| compound | symmetry | theory | result | experiment |
|---|---|---|---|---|
| chalcopyrite BeSnAs$_2$ | - | DFT (r2SCAN) | density 5.17 g/cm³; energy above competing phases -73 meV/atom; cohesive energy 3.43 eV/atom | - |
| Mn$_3$Ni$_7$Ge$_2$ | I4/mmm | DFT (r2SCAN) | density 8.49 g/cm³; energy above competing phases 44 meV/atom; cohesive energy 4.41 eV/atom; states at Fermi level 0.56 per eV per atom | - |
| La$_3$Cu$_4$As$_4$O$_2$ | I4/mmm | DFT (r2SCAN) | density 7.05 g/cm³; energy above competing phases -14 meV/atom; cohesive energy 4.94 eV/atom; states at Fermi level 0.23 per eV per atom | - |
| BaSb$_3$ | C2/m | DFT (r2SCAN) | density 5.83 g/cm³; energy above competing phases -23 meV/atom; cohesive energy 3.11 eV/atom; states at Fermi level 0.10 per eV per atom | - |
| rhombohedral FeF3 | R-3c | DFT (r2SCAN) | density 3.65 g/cm³; energy above competing phases -258 meV/atom; cohesive energy 4.45 eV/atom | density 3.52 g/cm³ (D0_12), cohesive energy 4.25 eV per atom (heats of formation) |
| AuBr$_2$ | P$\bar{1}$ | r²SCAN+rVV10 | density 6.99 g/cm³; energy above competing phases 2 meV/atom; cohesive energy 2.41 eV/atom | - |
| Ag$_3$PSe$_4$ | Pmn2$_1$ | r²SCAN+rVV10 | density 5.86 g/cm³; energy above competing phases 15 meV/atom; cohesive energy 3.12 eV/atom | - |
| Tl$_2$Cu$_2$HfS$_4$ | C2/m | DFT (r2SCAN) | density 7.37 g/cm³; energy above competing phases 5 meV/atom; cohesive energy 4.24 eV/atom | - |
| Hf$_3$BN$_2$ | Immm | DFT (r2SCAN) | density 12.88 g/cm³; energy above competing phases 10 meV/atom; cohesive energy 7.38 eV/atom; states at Fermi level 0.21 per eV per atom | - |
| BaLaCuTe$_3$ | Pnma | DFT (r2SCAN) | density 5.88 g/cm³; energy above competing phases -18 meV/atom; cohesive energy 4.31 eV/atom | - |
| alpha-LaB$_3$O$_6$ | - | DFT (r2SCAN) | density 4.20 g/cm³; energy above competing phases 7 meV/atom; cohesive energy 6.93 eV/atom | density 4.2 g/cm³ (single crystal, X-ray density, X-ray diffraction) |
| ErCoC | P4$_2$/mmc | DFT (r2SCAN) | density 8.94 g/cm³; energy above competing phases -46 meV/atom; states at Fermi level 0.27 per eV per atom | - |